First-principles data

Compound  Space group  Method  Calculated onset energy in excess of the band gap Eg [eV]  Optical absorption edge at 10 μm⁻¹ (direct transitions only) [eV]  Direct optical absorption coefficient α at λ = 589 nm [per μm]  Photovoltaic efficiency limit of a 0.5 μm film from direct optical transitions [%]
Cu3LaSe3  No. 162  r²SCAN shifted to the HSE06 gap  0.45  2.48  0.33  14.8
GaAgPoSe  No. 24  r²SCAN+rVV10 shifted to the HSE06 gap  0.06  2.07  11  22.0
ZrAu2Te3  No. 12  r²SCAN+rVV10 shifted to the HSE06 gap  0.04  1.41  34  22.7
AgPS3  No. 136  r²SCAN+rVV10 shifted to the HSE06 gap  0.52  3.51  0.00  4.1
HfCu2S3  No. 11  r²SCAN+rVV10 shifted to the HSE06 gap  0.05  2.35  0.80  27.1
AgSb2  P21/c  r²SCAN+rVV10 shifted to the HSE06 gap  0.25  1.30  45  21.4
In4Ba5Te4Se7  No. 44  r²SCAN+rVV10 shifted to the HSE06 gap  0.20  2.88  2.1  21.2
GaK2Sb2  No. 62  r²SCAN+rVV10 shifted to the HSE06 gap  0.06  2.04  11  28.4
Ba2CaAmO6  P21/c  r²SCAN shifted to the HSE06 gap  0.02  2.49  0.00  9.5
ScYTl2Te4  No. 10  r²SCAN+rVV10 shifted to the HSE06 gap  1.19  2.34  2.3  6.9
U2P3O12  No. 9  r²SCAN+U shifted to the HSE06 gap  0.18  4.37  4.8  12.7
TiCuRbS3  No. 11  r²SCAN shifted to the HSE06 gap  0.19  2.00  15  24.6